{"formula": "reaction WCp2* + H* → W(Cp)* + CpH* on W(110)", "xc": "harmonic transition-state theory on rev-vdW-DF2", "remark": "this method missed its lab check on barriers; the saddle is only one stage's, and another may be higher; DFT didn't follow the whole path", "lg(k_f/s⁻¹) at 200 °C, site-normalised, unit coverages": -9.7, "lg(k_f/s⁻¹) at 300 °C, site-normalised, unit coverages": -5.8, "lg(k_f/s⁻¹) at 400 °C, site-normalised, unit coverages": -3.0, "common logarithm of the rate constant of the back reaction in s⁻¹ per site, at 300 °C and unit coverages": 1.7}
{"formula": "surface reaction CH3C(N)CHO(ads) + O(ads) → CH3C(N)CO(ads) + OH(ads) on Cu(111)", "xc": "harmonic transition-state theory on RPBE//rev-vdW-DF2", "lg(k_f/s⁻¹) at 200 °C, site-normalised, unit coverages": 5.0, "lg(k_f/s⁻¹) at 300 °C, site-normalised, unit coverages": 6.7, "lg(k_f/s⁻¹) at 400 °C, site-normalised, unit coverages": 7.9, "common logarithm of the rate constant of the back reaction in s⁻¹ per site, at 300 °C and unit coverages": 6.6}